PBE0-D3(BJ) gives the gas-phase reaction YCl2(NH2) → YCl2 + NH2 a Y-N distance to the leaving ligand in the reactant of 2.097 Å, a total Wiberg-Mayer bond order to the leaving ligand of 1.07, a relaxed force constant of the bond that breaks of 269 N/m, a Bader charge on the leaving ligand in the reactant of -0.65 e and an electronic dissociation energy to unrelaxed fragments of 424 kJ/mol.
PBE0-D3(BJ) predicts that the gas-phase reaction YCp2(NHtBu) → YCp2 + NHtBu has a Y-N distance to the leaving ligand in the reactant of 2.156 Å, a total Wiberg-Mayer bond order to the leaving ligand of 0.97, a relaxed force constant of the bond that breaks of 211 N/m, a Bader charge on the leaving ligand in the reactant of -0.67 e and an electronic dissociation energy to unrelaxed fragments of 385 kJ/mol.
PBE0-D3(BJ) gives the gas-phase reaction YCp3(NH3) → YCp3 + NH3 a Y-N distance to the leaving ligand in the reactant of 2.497 Å, a total Wiberg-Mayer bond order to the leaving ligand of 0.37, a relaxed force constant of the bond that breaks of 70 N/m, a Bader charge on the leaving ligand in the reactant of 0.05 e and an electronic dissociation energy to unrelaxed fragments of 95 kJ/mol.